Calculated properties

## Ge1 O7 Sc2 Sn1 (space group Cm)
r2SCAN results
remark: doubtful: the cell and its end members may not have kept one structure
E_mix (ref. Sc2Ge2O7 and Sc2Sn2O7, both C2/m): -3.511 meV/atom